free-standing 2H-WSe2 ML with Cr at one W site and an H atom adsorbed beside it by HSE06 hybrid DFT (remark: the same atoms are lower as another defect; such sites, shapes and spins missed their lab check) -> distance from the H atom to its nearest neighbour, Se (charge -2) 1.49 Å, height of the H atom above the sheet's outer atomic plane (charge -2) 1.13 Å, Bader charge of the H atom (charge -2) -0.12 e
wurtzite CdSe, interstitial hydrogen (H_i) by HSE06 hybrid DFT -> distance from the H atom to its nearest neighbour, Se (charge +1) 1.47 Å